PbHgNaSb [F-43m, No. 216]
functional: LDA
Voigt–Reuss–Hill shear modulus: 9.66 GPa
VRH Young's modulus: 27.00 GPa
elastic stiffness coefficient c11: 56.64 GPa
elastic stiffness coefficient c12: 37.15 GPa
elastic stiffness coefficient c44: 9.61 GPa

Ta₂CuO₆ [P-1, No. 2], (100) face, slab thickness = 10.9 Å
functional: PBEsol
remark: not the ground state
surface formation energy: 0.84 J m-2

Mg3Y3Ir2Zn [P31m], neutral Zn interstitial, 27-atom cell, from the pure elements
functional: r2SCAN+SOC
remark: doubtful: it includes the strain energy of another functional's geometry
E_f: 1.67 eV

SnTi₆Sb₂, (10-10) slab, thickness ≈ 12 Å, indices referred to the ordered cell
functional: PBEsol
electronic density of states near the Fermi level (within about 0.2 eV): 1.254 states/eV per atom